First-principles data

Co [P63/mmc], H migration by the interstitial mechanism, ferromagnetic, no tunneling, in the fastest direction, nearly isotropic
functional: r2SCAN + harmonic transition-state theory on rescaled RPBE geometries and vibrations
remark: the same calculation in RPBE missed its lab check on activation energies; this functional tends to overestimate metals' moments
log10 of the diffusivity in m²/s (100 °C): -14.5
log10 of the diffusivity in m²/s (400 °C): -10.7
log10 of the diffusivity in m²/s (800 °C): -9.0
activation energy of diffusion (Arrhenius slope at 400 °C): 0.62 eV
log10 of the diffusion prefactor D0 in m²/s (400 °C): -6.1

amorphous In-Ga-Zn-O (In:Ga:Zn = 1:4:1), In atom (bonded to 4 O; to 5 O without the defect; 2.72 Å from the defect) at an O vacancy (charge +2; the missing O was bonded to 1 In and 2 Ga; nearest metals Ga at 2.6 Å, In at 2.7 Å, Ga at 3.1 Å, Ga at 3.3 Å and Zn at 3.4 Å)
functional: HSE06 on r2SCAN geometries
remark: such values missed their lab check, which had only other elements; a learned potential made the glass; includes a lasting rearrangement of the glass
quadrupole coupling C_Q of ¹¹⁵In: 261 MHz